Simulation summary

formula; symmetry; system; method; result; experimental value
ZnMgSe2; P1; -; GGA-PBEsol; "mh* (harmonic average over directions) 0.359 mₑ; ΔE relative to the Pmc21 configuration 2.830 meV per atom"; -
Ni3Pd3Co; #160; -; r²SCAN; "length of lattice vector a 2.645 Å; length of lattice vector c 44.08 Å; ρ 10.34 g/cm3; mean nearest-neighbour (NN) spacing 2.533 Å"; -
antifluorite Mg2Ge; -; +2% biaxial strain in the (111) plane; HSE; "calculated direct gap Eg,dir 1.405 eV; elastic strain energy 6.984 meV per atom; mean in-plane stress (negative in compression) 2.484 GPa"; unstrained Mg2Ge (antifluorite, Fm-3m): smallest direct gap 1.64 eV (E0 transition at k = 0, tentative assignment, electroreflectance)
Ni4Pd4Fe; #139; -3% biaxial strain in the (110) plane; r²SCAN; "length of lattice vector a 8.014 Å; length of lattice vector c 3.524 Å; ρ 10.54 g/cm3; mean nearest-neighbour (NN) spacing 2.496 Å; minimum first-shell distance around Ni 2.436 Å; distance from nickel to the furthest atom in its first coordination sphere 2.771 Å"; -